Calculated properties

Calculations on dissociative electron capture by gaseous Mo(O)H to give MoO⁻ and atomic hydrogen with PBE0-D3(BJ)//ωB97X-D3(BJ) (remark: not checked against measurements; a ground state's spin is unsure) yield a thermochemical threshold energy at 0 K of 1.91 eV.
Calculations on gas-phase dissociative attachment (e + BCl(NH₂) → NH₂⁻ + BCl) with PBE0-D3(BJ)//ωB97X-D3(BJ) (remark: not checked against measurements) yield a thermochemical threshold energy at 0 K of 3.78 eV.
Calculations on the Si⁺ + NH₂⁻ ion-pair channel in electron collisions with gas-phase Si(NH₂) with PBE0-D3(BJ)//ωB97X-D3(BJ) (remark: not checked against measurements) yield a thermochemical threshold energy at 0 K of 11.99 eV.
Calculations on the gas-phase ion-pair formation e⁻ + GeCl3(OMe) → GeCl2(OMe)⁺ + Cl⁻ + e⁻ with r²SCAN-D4//ωB97X-D3(BJ) (remark: not checked against measurements) yield a thermochemical threshold energy at 0 K of 8.33 eV.
With r²SCAN-D4//ωB97X-D3(BJ), we obtain for the gas-phase dissociative ionization e⁻ + CHF=CF → CHFC + F⁺ + 2 e⁻ (parent molecule: 1,2-difluorovinyl radical) (remark: not checked against measurements) a thermochemical threshold energy at 0 K of 22.31 eV.
With CCSD(T)//ωB97X-D3(BJ), we obtain for the gas-phase dissociative ionization e⁻ + AlEtCl → AlCl⁺ + C2H5 + 2 e⁻ (remark: not checked against measurements) a thermochemical threshold energy at 0 K of 10.45 eV.
With PBE0-D3(BJ)//ωB97X-D3(BJ), we obtain for the dissociative (e,2e) reaction of gas-phase HCN leading to neutral CH and the N⁺ ion (parent molecule: hydrogen cyanide) a thermochemical threshold energy at 0 K of 24.31 eV.
Calculations on the gas-phase dissociative electron attachment e⁻ + AlMe(AsH3) → Al(AsH3)⁻ + CH3 with CCSD(T)//ωB97X-D3(BJ) (remark: not checked against measurements) yield a thermochemical threshold energy at 0 K of 2.38 eV.
With ωB97M-V//ωB97X-D3(BJ), we obtain for the formation of the AlH₂⁺/SiH₃O⁻ ion pair in electron collisions with free AlH₂(OSiH₃) molecules (remark: not checked against measurements) a thermochemical threshold energy at 0 K of 9.65 eV.
With ωB97M-V//ωB97X-D3(BJ), we obtain for the gas-phase dissociative electron attachment e⁻ + RhCp(CO)2 → RhCp(CO)⁻ + CO (remark: not checked against measurements) a thermochemical threshold energy at 0 K of 0.68 eV.
With CCSD(T)//ωB97X-D3(BJ), we obtain for dissociative electron capture by gaseous ClNO₂ to give NO₂ + Cl⁻ (remark: not checked against measurements) a thermochemical threshold energy at 0 K of -2.12 eV.
With PBE0-D3(BJ)//ωB97X-D3(BJ), we obtain for the gas-phase ion-pair formation e⁻ + Ni(dmamp) → Ni⁻ + dmamp⁺ (rearranged) + e⁻ (dmamp: 1-dimethylamino-2-methyl-2-propoxo) (remark: not checked against measurements; the double hybrid and the other functionals disagree) a thermochemical threshold energy at 0 K of 7.26 eV.